Simulation summary

Boltzmann equation in PBEsol gives Li<sub>2</sub>UO<sub>4</sub> (C2/m) (temperature: 300) an average lattice thermal conductivity at 300 K from the Boltzmann transport equation (PBEsol) of 11.49 W m-1 K-1.
Boltzmann equation in PBEsol gives ordered Ba<sub>0.5</sub>Sr<sub>0.5</sub>Be<sub>2</sub>N<sub>2</sub> (P4/m) (temperature: 300) an average lattice thermal conductivity at 300 K from the Boltzmann transport equation (PBEsol) of 7.28 W m-1 K-1.
Boltzmann equation in PBEsol gives KIrSeS (P3m1) (temperature: 300) an average lattice thermal conductivity at 300 K from the Boltzmann transport equation (PBEsol) of 11.16 W m-1 K-1.